DFT results

Ba2AlSb in Amm2, (010) surface, 10.5 Å film by PBE+D3(BJ) => density of states within about 0.2 eV of the Fermi level 0.879 states/eV per atom
tetragonal Ga5 Mo2 in P4/mbm, (100) face, thickness t = 9.1 Å by DFT (PBEsol) => density of states within about 0.2 eV of the Fermi level 0.533 states/eV per atom
1T-titanium diselenide, 2D sheet, 3-layer stack by rev-vdW-DF2 => density of states within about 0.2 eV of the Fermi level 0.271 states/eV per atom
manganese dioxide, (100) surface slab, ~9 Å thick, outermost O replaced by Se by DFT (LDA) (remark: doubtful) => density of states within about 0.2 eV of the Fermi level 0.543 states/eV per atom